First-principles data

Q: What does LC-ωPBE-D3(BJ)/SMD//B3LYP-D4 give for the wet-etch step in which aqueous F⁻ breaks the Si-O bond of the SiO2 cluster model SiF3-OSiH3 (microsolvated by 6 extra waters, 1 mol/L etchant, associative route) (remark: this method missed its lab check)?
A: The free-energy difference at 25 °C (first intermediate, an adduct, minus separated reactants) is -32.5 kJ mol⁻¹, the relative free energy of TS2 at 25 °C (Si-O bond formation, separated reactants taken as zero) is -13.1 kJ mol⁻¹, the free energy of intermediate 2 (an adduct) with respect to the isolated reactants at 25 °C is -37.8 kJ mol⁻¹, the free energy of adduct intermediate IM3 with respect to the isolated reactants at 25 °C is -19.5 kJ mol⁻¹, the relative Gibbs energy of intermediate 4 (adduct, 25 °C, separated reactants taken as zero) is -19.9 kJ mol⁻¹ and the Gibbs energy at 25 °C of the fifth transition state, in which the silicon–oxygen bond breaks, measured from the separate reactants is -3.1 kJ mol⁻¹.

Task: estimate the ωB97M-V/C-PCM//B3LYP-D4 result for aqueous B-O scission with H3PO4 as the etching species (B(OH)2-OB(OH)2 cluster for B2O3) (microsolvated by 3 extra waters, 1 mol/L etchant, associative route) (remark: this method missed its lab check).
Answer: free-energy difference at 25 °C (first intermediate, an adduct, minus separated reactants) 29.3 kJ mol⁻¹

Task: estimate the PBE0-D3(BJ)/SMD//B3LYP-D4 result for Ga–As bond oxidation in Ga(OH)2(H2O)-AsH2 (GaAs cluster model) by aqueous Br2 (3 extra explicit H2O, [etchant] = 1 M, multistep oxidation pathway) (remark: this method missed its lab check; includes the metal's uptake of water; the metal may hold too few waters).
Answer: G(INT1) − G(separated reactants), intact bond, split oxidant, metal with no new group other than water, 25 °C -154.5 kJ mol⁻¹

Q: What does ωB97M-V/SMD//B3LYP-D4 give for the wet-etch step in which HF and H3O⁺ in water jointly break the Zr-O bond of the ZrO2 cluster model Zr(OH)3-OZr(OH)3 (3 more waters included explicitly, 1 mol dm⁻³ etchant with its components already associated, metal first takes up the new ligand) (remark: this method missed its lab check; includes the metal's uptake of water; the metal may hold too few waters; forms with a further bridge, which can be much lower, were left out)?
A: The relative Gibbs energy of intermediate 1 (bond intact, new group other than H2O on the metal center, 25 °C, separated reactants = 0) is -177.6 kJ mol⁻¹, the Gibbs free energy of TS2 (2 H transfers) relative to the separated reactants at 25 °C is -136.0 kJ mol⁻¹, the G_rel of intermediate 2 after coordination of a new non-water ligand to the metal and before bond cleavage (25 °C, reference: separated reactants) is -182.1 kJ mol⁻¹ and the ΔG(TS3, Zr–O cleavage) vs. separated reactants at 25 °C is -132.2 kJ mol⁻¹.

Q: What does ωB97M-V/C-PCM//B3LYP-D4 give for the aqueous cleavage of the Ga-O bond of [Ga(OH)3-OSi(OH)3]⁻ (a cluster model of a silicate of Ga) by H3PO4 (3 further explicit waters, etchant at 1 mol/L, a path on which the metal first binds the new group) (remark: this method missed its lab check; includes the metal's uptake of water; the metal may hold too few waters; forms with a further bridge, which can be much lower, were left out)?
A: The relative Gibbs energy of intermediate 1 (bond intact, new group other than H2O on the metal center, 25 °C, separated reactants = 0) is -58.3 kJ mol⁻¹ and the Gibbs free energy of the product complex relative to the separated reactants at 25 °C is -38.3 kJ mol⁻¹.

Task: estimate the ωB97M-V/C-PCM//B3LYP-D4 result for the oxidation of the Si–H bond in SiF3-H by ClO⁻ in water (3 extra explicit H2O, [etchant] = 1 M, multistep oxidation pathway) (remark: this method missed its lab check).
Answer: free-energy difference at 25 °C (first intermediate, an adduct, minus separated reactants) -29.1 kJ mol⁻¹, relative free energy of TS2 at 25 °C (Si-O bond formation, separated reactants taken as zero) -18.2 kJ mol⁻¹, free energy of intermediate 2 (an adduct) with respect to the isolated reactants at 25 °C -18.9 kJ mol⁻¹, Gibbs energy of the third transition state relative to the separated reactants (H-O forms, Si-H breaks and O-Cl breaks, 25 °C) 32.1 kJ/mol and Gibbs free energy of the product complex relative to the separated reactants at 25 °C -422.9 kJ mol⁻¹

Q: What does ωB97M-V/SMD//B3LYP-D4 give for the wet-etch step in which HF and H3O⁺ in water jointly break the Ge-O bond of the GeO cluster model Ge(OH)-OGeOH (associative reaction path, 1 M etchant as a preformed complex, 3 added explicit waters) (remark: this method missed its lab check)?
A: The free-energy difference at 25 °C (first intermediate, an adduct, minus separated reactants) is -25.8 kJ mol⁻¹, the Gibbs energy of the second transition state relative to the separated reactants (Ge-F forms, Ge-O breaks and H transfer, 25 °C) is -3.8 kJ/mol, the free energy of intermediate 2 (an adduct) with respect to the isolated reactants at 25 °C is -35.2 kJ mol⁻¹, the free energy of adduct intermediate IM3 with respect to the isolated reactants at 25 °C is -51.7 kJ mol⁻¹, the Gibbs energy of the fourth transition state relative to the separated reactants (Ge-O forms and Ge-O breaks, 25 °C) is -33.3 kJ/mol and the Gibbs free energy of the product complex relative to the separated reactants at 25 °C is -47.1 kJ mol⁻¹.